Calculated properties

PET-MAD-S 1.6 (machine-learned potential) run on WC-type TaC, neutral vacancy on the carbon sublattice (V_C), supercell of 36 atoms, under tantalum-rich conditions finished: formation energy = 0.6 eV